Cu<sub>2</sub>O(100) with a bridging OH density of 5.6 nm⁻², as a model of the native oxide on Cu, reaction Ru(EtCp)2 → C14H17Ru* + H* (by C-H scission, and then H2O leaves to the gas, taking the surface's OH with it; Ru(EtCp)2 = bis(ethylcyclopentadienyl)ruthenium), cell footprint 1.43 nm², gas pressure set to 10 Pa | transition-state theory on HSE06-D3(BJ)//r2SCAN+rVV10 (remark: r2SCAN+rVV10 missed its lab check on sticking probabilities) | Arrhenius activation energy at 250 °C, relative to the adsorbed state: 1.56 eV | log10 k<sub>fwd</sub> (k<sub>fwd</sub> in s⁻¹, adsorbed reactant) at 250 °C: -1.5 | log10 of the reverse rate constant in s⁻¹ at 250 °C: -0.1 | log10 of the reaction probability at 250 °C: -8.2
Pca2₁ ZrO<sub>2</sub>, -2% biaxially strained (001) film, homogeneous polarization reversal by polar/spacer layer interchange | r2SCAN+rVV10 (remark: not checked against measurements) | energy barrier for polarization reversal: 46.6 meV per formula unit | spontaneous polarisation along c, taken as half the switched charge: 60.7 μC/cm2
(10-10) surface of β-Si<sub>3</sub>N<sub>4</sub> covered by 4.5 NH<sub>2</sub> and 4.5 NH per nm², reaction NH2* + H2S → SH* + NH3 (surface group's replacement), 1.32 nm² supercell | transition-state theory on HSE06-D3(BJ)//r2SCAN+rVV10 (remark: not checked against measurements) | log10 of the reaction rate per free site in s⁻¹ from the gas at 1 Torr and 100 °C: -6.1 | log10 of the reaction rate per free site in s⁻¹ from the gas at 1 Torr and 200 °C: -4.5 | log10 of the reaction rate per free site in s⁻¹ from the gas at 1 Torr and 300 °C: -3.4 | log10 of the reaction rate per free site in s⁻¹ from the gas at 1 Torr and 400 °C: -2.7 | log10 of the rate coefficient in s⁻¹ for the barrier crossing out of an intermediate at 100 °C: -2.0 | log10 of the rate coefficient in s⁻¹ for the barrier crossing out of an intermediate at 200 °C: 1.0
aqueous [ZnF(H<sub>2</sub>O)<sub>5</sub>]⁺ ion, octahedral, S = 0 | B3LYP-D4/C-PCM with no outer waters | Zn–F bond distance: 1.933 Å | shortest Zn–OH2 bond length: 2.156 Å | d<sub>max</sub>(Zn–OH2): 2.179 Å
zinc-blende GeSi, point defect N<sub>Ge</sub> | HSE06 hybrid DFT (remark: this method missed its lab check) | lowest stable charge state q: -1 e
isolated Ge⁰–W⁰ atom pair, lowest-lying state found, central collision (b = 0), energy in the centre-of-mass frame | scalar-relativistic MP2 (remark: not checked against measurements; lacks spin-orbit coupling, which matters here; less sure, as one determinant describes the pair poorly) | turning-point distance for a collision energy of 30 eV: 1.383 Å
isolated slab with 6 metal-atom layers built from bulk P42/nmc ZrO<sub>2</sub> in the (101) orientation, indexed on a 3.6 × 3.6 × 5.2 Å cell, 1×2 cell, bare, doped with 2 Y for Zr and 1 O vacancy per 91 Å² cell, dopants in the middle layers | one-shot HSE06 on r2SCAN+rVV10 orbitals and geometries (remark: not checked against measurements) | energy of solution of cubic bixbyite Y<sub>2</sub>O<sub>3</sub> with formation of monoclinic ZrO<sub>2</sub>: -0.012 eV per Y
monoclinic HfO<sub>2</sub>, point defect Ta<sub>Hf</sub>, charge 0, spin 1/2, about C1 symmetry, nucleus: O with 1 Ta at 2.15 Å and 3 Hf at 2.15 to 2.24 Å, 2.15 Å from the atom with the most spin | r2SCAN on HSE06 geometries | spin density integrated over the atom's Voronoi cell: 0.038 electrons
antiparallel bilayer ZrSe<sub>2</sub> halfway between the AbC AcB and AbC BaC stackings, site letters run upward, cations lowercase and anions uppercase, doped between two symmetric gate electrodes, Fermi statistics at 300 K, nuclei fixed | rev-vdW-DF2 (remark: not checked against measurements) | electronic free energy relative to AbC AcB stacking with 3×10¹³ holes per cm²: 12.91 meV per unit cell | electronic free energy relative to AbC AcB stacking with 1×10¹³ holes per cm²: 13.13 meV per unit cell | electronic free energy relative to AbC AcB stacking with 0.3×10¹³ holes per cm²: 13.13 meV per unit cell | electronic free energy relative to AbC AcB stacking with no carriers: 13.14 meV per unit cell | electronic free energy relative to AbC AcB stacking with 0.3×10¹³ electrons per cm²: 13.16 meV per unit cell | electronic free energy relative to AbC AcB stacking with 1×10¹³ electrons per cm²: 13.13 meV per unit cell
hydroxylated α-Al2O3(0001), with 15.3 bridging OH per nm², reaction O-H* + WF6 → O-WF5* + HF (first ligand exchange), 1.37 nm² cell | r2SCAN+rVV10 (remark: this method missed its lab check on barriers) | barrier height with respect to an intermediate: 0.50 eV | transition state energy with respect to the isolated reactants: -0.71 eV | reverse barrier height with respect to an intermediate: 0.72 eV | E<sub>a</sub>,overall incl. desorption (largest energy increase from any state to a later one): 0.93 eV
gaseous PCl2Br, name: bromodichlorophosphine | ωB97M-V//ωB97X-D3(BJ) | ΔE for cation relaxation from the neutral equilibrium structure: -0.59 eV
hydroxylated (101) face of α-cristobalite SiO<sub>2</sub> with 4.9 OH nm⁻² present as single silanols, band of the Si-O stretch of OH bonded to Hf and Si (mixed with the motion of the slab's own bonds; one mode per cell) at the reacting site after the step O-H* + Hf(OMe)4 → O-Hf(OMe)3* + MeOH, 1.6 nm² surface cell | rev-vdW-DF2 (remark: not checked against measurements; the product may have lower forms) | IR band intensity per simulation cell (electric field along the surface normal): 56 km/mol
CHCH<sub>2</sub>CHC* → CCH<sub>2</sub>CHC* + H* on Ru(0001) | rev-vdW-DF2 (remark: this method missed its lab check) | E<sub>a</sub> from the adsorbed reactant: 0.22 eV
In-Ga-Zn oxide (amorphous, 4:1:1 metal atomic ratio), In atom (neighbours O at 2.06, 2.11, 2.16, 2.16 and 2.32 Å; nearest metal In at 3.08 Å; 2.2 Å from the defect) at an O vacancy (charge +1; the missing O was bonded to 3 In and 1 Zn; nearest metals In at 2.2 Å, In at 2.3 Å, Zn at 2.6 Å, In at 2.6 Å and Ga at 3.3 Å) | r2SCAN meta-GGA (remark: a learned potential made the glass; it may ionize in a larger cell; this form is never the stable one in HSE06) | site-projected s spin magnetisation (PAW sphere): 0.022 electrons | p spin population ρ<sub>p</sub> inside the atom's PAW sphere: 0.016 electrons | d-orbital spin population in the atom's PAW sphere: 0.006 electrons
InAs (F-43m) with O on 3.7% of the As sites (6.6×10²⁰ cm⁻³), periodic array of neutral dopants, at the undoped r2SCAN+rVV10 lattice, site symmetry -43m | r2SCAN meta-GGA (remark: not checked against measurements) | average O nearest-neighbor distance: 2.336 Å | displacement of the O atom from its ideal lattice site: 0.00 Å | mean NN distance d<sub>NN</sub> of the replaced atom (undoped host): 2.634 Å
bulk ZnO (P63mc) in which molybdenum occupies 6.25% of the zinc positions (impurity density 2.6×10²¹ cm⁻³), periodic charge-neutral doping, pristine r2SCAN lattice constants, SOC not included | r2SCAN meta-GGA (remark: the same calculation in HSE06 missed its lab check) | theoretical ΔE<sub>g</sub> (undoped host, same electron density, jellium background): -0.057 eV | increase in the absorption threshold energy on adding the same number of electrons to the undoped host in jellium: 1.958 eV | Drude effective mass of the pure host with as many conduction electrons on a homogeneous positive background: 0.583 m_e | bare plasma frequency ω<sub>p</sub> of the dopant-free host with equally many electrons in jellium: 2.50 eV
In-Ga-Zn oxide (amorphous, 2:3:1 metal atomic ratio), In atom (neighbours O at 2.12, 2.20, 2.22, 2.25, 2.28 and 2.33 Å; nearest metal Zn at 3.15 Å; 4.9 Å from the defect) at an O vacancy (charge +1; the missing O was bonded to 2 In and 2 Ga; nearest metals In at 2.0 Å, In at 2.4 Å, Ga at 2.4 Å, Ga at 2.7 Å and Zn at 3.1 Å) | LAK on r2SCAN geometries (remark: a learned potential made the glass; it may ionize in a larger cell; this form is never the stable one in HSE06) | site-projected s spin magnetisation (PAW sphere): 0.004 electrons | p spin population ρ<sub>p</sub> inside the atom's PAW sphere: 0.001 electrons | d-orbital spin population in the atom's PAW sphere: 0.000 electrons
(111)-oriented TiN terminated by a full monolayer of NH instead of the next plane of nitrogen, reaction N-H* + SiMe3(NMe2) → N-SiMe3* + HNMe2 (SiMe3(NMe2) = (dimethylamino)trimethylsilane), surface cell area 0.93 nm² | optB88-vdW//r2SCAN+rVV10 (remark: r2SCAN+rVV10 missed its lab check on barriers) | ΔE‡ (from the adsorbed state): 2.52 eV | TS energy relative to separated reactants: 1.74 eV
gaseous COF2 | PBE0-D3(BJ) | C-O bond distance, center to ligand: 1.169 Å | C-F bond distance, center to ligand: 1.309 Å | IAO atomic charge at the C centre: 0.94 e | net atomic charge of the central carbon atom by Bader partitioning: 2.45 e
the aqueous cleavage of the Zn-O bond of Zn(OH)(H2O)2-OZn(OH)(H2O)2 (a cluster model of an oxide of In, Ga, Zn or Sn, such as IGZO or ITO) by H2PO4⁻, 3 further explicit waters, etchant at 1 mol/L, a path on which the metal first binds the new group | r2SCAN-D4/SMD//B3LYP-D4 (remark: this method missed its lab check; the metal has fewer neighbors than in many solids, so may react far more easily than its film; the metal may hold too few waters; ωB97M-V's barriers on metals are below measured ones; forms with a further bridge, which can be much lower, were left out) | Gibbs free energy of activation ΔG‡ at 25 °C for the greatest climb from the reactants or any previously reached minimum: 27.1 kJ/mol | decadic logarithm of the Eyring–Polanyi rate per bond in s⁻¹ at 25 °C with etchant at 1 mol dm⁻³: 8.0
H<sub>2</sub> on clean Rh(111), 1.01 intact molecules per nm² | r2SCAN+rVV10 (remark: this method missed its lab check; partly dissociated, with a bond stretched by over 18%; at best metastable, as a reacted form is lower in r2SCAN+rVV10) | adsorption energy (negative if bound): -0.64 eV
InGaZnO<sub>4</sub> (amorphous, quench rate = 270 K/ps), O vacancy (charge +1; the missing O was bonded to 1 In and 3 Zn; nearest metals In at 1.8 Å, Zn at 2.2 Å, Zn at 2.4 Å, Zn at 2.5 Å and Ga at 3.5 Å) | r2SCAN meta-GGA (remark: not checked against measurements; a learned potential made the glass; it may ionize in a larger cell; this form is never the stable one in HSE06) | standard deviation σ of the entire In, Ga and H hyperfine pattern in ESR: 342.3 mT | standard deviation of the full EPR spectrum due to In, Ga and H hyperfine splittings excluding the largest-contributing nucleus: 16.2 mT | spin-density participation ratio normalised to a cell of about 170 atoms: 0.048
vacancy-compensated Sc-doped Pca2₁ Hf<sub>0.5</sub>Zr<sub>0.5</sub>O<sub>2</sub>, Sc on 12.5% of cation sites and vacancies on 3.12% of O sites, Hf<sub>14</sub>Zr<sub>14</sub>Sc<sub>4</sub>O<sub>62</sub> SQS (one configuration), (111) film, in-plane strain -2% biaxial, single domain, long axis labelled 1, polarization axis labelled 3 with its sense taken from the fluorite parent | DFT-LDA (remark: not checked against measurements; the polar phase is strongly distorted; functionals disagree widely) | substrate-clamped piezoelectric constant d<sub>33</sub>,f in the out-of-plane direction: -5.69 pm/V
clean Si-Co-Si trilayer-terminated CoSi<sub>2</sub>(111), N atom (bonded to 2 C and Ti) of intact adsorbed Ti(NMe2)4, at a coverage of 0.91/nm² | r2SCAN on r2SCAN+rVV10 geometries (remark: the hole is probably overscreened in this small cell) | final-state Bader charge of N, including the core-hole charge: -1.16 e | Bader electrons gained by the adsorbate upon core-hole creation (overestimates the charge transfer): 0.76
Ag [Fm-3m, no. 225], interstitial O diffusion, at the top of the highest barrier on the 3D diffusion pathway, 4 Ag neighboring O | r2SCAN meta-GGA (remark: rough, from a coarse k-mesh) | relaxation volume ΔV<sub>rel</sub>: 12.7 Å3
AlN, point defect O<sub>i</sub>, uncharged | HSE06 (partly with r2SCAN force constants) + T-matrix (remark: not checked against measurements) | phonon-scattering resonance frequency f<sub>res</sub>: 5.0 THz
an isolated pair of neutral Rb and La atoms, lowest electronic state found, relative to the separate atoms | scalar-relativistic ωB97M-V (remark: not checked against measurements) | E<sub>int</sub> at R = 0.8 Å: 606.3 eV | E<sub>int</sub> at R = 0.9 Å: 391.4 eV | E<sub>int</sub> at R = 1 Å: 264.2 eV | E<sub>int</sub> at R = 1.1 Å: 182.9 eV | E<sub>int</sub> at R = 1.2 Å: 128.1 eV | E<sub>int</sub> at R = 1.3 Å: 90.34 eV
surface reaction MoO(NH)(ads) → Mo(NH)(ads) + O(ads) on the Mo/N-terminated (001) plane of β-Mo<sub>2</sub>N | RPBE//rev-vdW-DF2 (remark: this method puts whole depositions too far uphill; the program warned about an electronic state) | energy of reaction with all species adsorbed separately: 1.76 eV
In-Ga-Zn oxide (amorphous, 1:4:1 metal atomic ratio), H atom (neighbours Ga at 1.62 Å (which has 5 O), Ga at 2.19 Å (4 O); nearest O at 2.44 and 2.63 Å) at interstitial H (charge -1; as H on metal; nearest metals Ga at 1.6 Å, Ga at 2.2 Å, Ga at 3.2 Å, Ga at 3.3 Å and In at 3.4 Å) | r2SCAN meta-GGA (remark: such values missed their lab check, which had only other elements; a learned potential made the glass; usually not the lowest form at this charge; includes a lasting rearrangement of the glass) | ²H quadrupolar coupling constant (C_Q): 0.070 MHz | EFG asymmetry parameter η: 0.05
Zr(N(CH3)2)3 adsorbed on Si-terminated ZrSi2(021) (axes c < a < b) | rev-vdW-DF2 (remark: this method missed its lab check) | ΔE<sub>form</sub> (ref. Zr(s), CH<sub>4</sub>(g), NH<sub>3</sub>(g), H<sub>2</sub>(g)): 2.11 eV
SiO2 on Si(001) (model 3), O atom (bonded to 2 Si at 1.62 to 1.64 Å with an angle of 131°; 3.9 Å from the defect's centre; 1.7 Å into the Si from the interface) at a regular Si-Si bond with added H (charge 0; spin moment 1 μB; 0.5 Å into the Si from the interface) in a stack | HSE06 hybrid DFT (remark: one small model of the interface; the passivant doesn't stay bonded at the defect; the named bond stays whole, and another breaks) | IAO partial charge on O in the ground state: -0.92 e
CuAl<sub>2</sub> [I4/mcm, no. 140], free-standing [001] NW (diameter 0.65 nm), periodic Al<sub>7</sub>Cu<sub>4</sub> cell of 11 atoms, current parallel to the wire, at 300 K | RPBE on rescaled r2SCAN geometries (remark: not checked against measurements; partly reconstructed from the ideal cut) | ballistic Landauer conductance: 2.57 G₀ | ballistic conductance per unit area: 0.580 ×10¹⁵ S/m² | ballistic G/A as a fraction of the bulk value: 0.514 | σ/σ<sub>bulk</sub> (same constant τ): 0.359